| Compound | Case | Method | Remark | Result |
|---|---|---|---|---|
| L12 Al3Li(111) with one adsorbed O atom per cell | 111 Å² surface cell | r2SCAN | - | mean Al-O bond length between added atoms and the substrate 1.77 Å; mean Li-O bond length between added atoms and the substrate 1.82 Å |
| Al-terminated θ-CuAl2(110) with 8.0 O atoms per nm², deposited at random and annealed | mean of 2 samples, cut with its top layer 1.35 Å above the next (Al) layer, termination variant 1, 163 Å² surface cell | r2SCAN | - | mean Al-O bond length between added atoms and the substrate 1.79 Å |
| D022 Al3Hf(112) with 7.8 O atoms per nm², deposited at random and annealed | mean over 2 configurations, 116 Å² surface unit cell | r2SCAN | - | mean Al-O bond length between added atoms and the substrate 1.82 Å; mean Hf-O bond length between added atoms and the substrate 2.10 Å |
| L10 TiAl(111) with 8.1 O atoms per nm², deposited at random and annealed | mean of 2 samples, 111 Å² surface cell | r2SCAN | - | mean Al-O bond length between added atoms and the substrate 1.80 Å; mean Ti-O bond length between added atoms and the substrate 1.96 Å |
| CsCl-structured OsAl(110) dosed with 7.9 O atoms per nm² at random positions and annealed | mean over 2 configurations, 102 Å² surface unit cell | r2SCAN | the bare face reconstructs in this cell | mean Al-O bond length between added atoms and the substrate 1.79 Å; mean Os-O bond length between added atoms and the substrate 2.16 Å |
| CsCl-structured ScAl(110) dosed with 16.3 O atoms per nm² at random positions and annealed | mean over 2 configurations, 128 Å² surface unit cell | r2SCAN | the bare face reconstructs in this cell | mean Al-O bond length between added atoms and the substrate 1.83 Å; mean Sc-O bond length between added atoms and the substrate 2.12 Å |